First-principles data

Al$_3$CuMg (P2$_1$/m, monoclinic) / r²SCAN / occupation n_3d per Cu atom: 9.7 / DOS-weighted average of E − E$_F$ over occupied Cu 3d states: -4.21 eV / occupation n_3p per Al atom: 2.4 / DOS-weighted average of E − E$_F$ over occupied Al 3p states: -4.19 eV
SnMnLiS$_4$ (Imma, orthorhombic) / r2SCAN shifted to the HSE06 gap / refractive index along the a axis at 589 nm: 2.67 / n$_b$(589 nm): 2.57 / refractive index n$_c$ at 589 nm: 2.24
FeLaB (P4/nmm, tetragonal) / r2SCAN+rVV10 / 400–700 nm absorption cross section per volume of a sphere in water in the small-particle limit: 17 μm²/μm³ / 700–1350 nm absorption cross section per volume of a sphere in water in the small-particle limit: 5.6 μm²/μm³
Bi$_2$Ba$_2$O$_5$ (P2$_1$/c, monoclinic) / GW (G0W0@r2SCAN) / calculated minimum vertical gap between the valence and conduction bands: 3.43 eV / QP weight at the VBM: 0.76 / CBM quasiparticle weight Z: 0.81 / calculated band gap including spin-orbit coupling: 3.23 eV / calculated smallest direct gap including spin–orbit coupling (SOC): 3.29 eV
Mn$_6$VTi$_5$ (Immm, orthorhombic) / r2SCAN with spin–orbit coupling / anisotropy constant K: 0.028 MJ/m³ / MAE: 0.0041 meV per magnetic atom / μ₀H_a: 0.21 T / κ (magnetic hardness): 0.55 / upper bound on (BH)_max: 23 kJ/m³ / spin magnetization: 0.34 T
UHgLiCl$_6$ (P312, trigonal) / r2SCAN+rVV10 / electron band mass: 44.00 m₀
Zr2Pd2CuAuIn2 (P-4m2) / r²SCAN / stiffness coefficient c$_{11}$: 211 GPa / stiffness coefficient c$_{12}$: 80.0 GPa / stiffness coefficient c$_{13}$: 135 GPa / stiffness coefficient c$_{33}$: 159 GPa / stiffness coefficient c$_{44}$: 70.2 GPa / stiffness coefficient c$_{66}$: 15.5 GPa
HgTl2Pb2 (I4/mmm) / r²SCAN / Hg-5d N(E$_F$) per eV per Hg atom: 0.009 / Tl-6s N(E$_F$) per eV per Tl atom: 0.061 / Tl-6p N(E$_F$) per eV per Tl atom: 0.44 / Pb-6s N(E$_F$) per eV per Pb atom: 0.065 / Pb-6p N(E$_F$) per eV per Pb atom: 0.31
CoPdPt (Cmcm) / r²SCAN / calculated band gap including spin-orbit coupling: 0.00 eV
IrBaLi$_2$Cl$_8$ (P$\bar{1}$, triclinic) / r2SCAN+rVV10 / calculated E$_g$: 0.43 eV
GaLuCaO$_4$ (Pnma, orthorhombic) / r2SCAN with spin–orbit coupling / valence-band spin splitting: 0.00 meV / spin-splitting parameter α of the valence band: 0.00 eV Å / conduction-band spin splitting Δ$_c$: 0.00 meV / k-linear conduction-band spin-splitting coefficient: 0.00 eV Å
PuSrF$_5$ (C2/c, monoclinic) / r2SCAN+U / NN Pu–F separation: 2.36 Å / NN Sr–F separation: 2.51 Å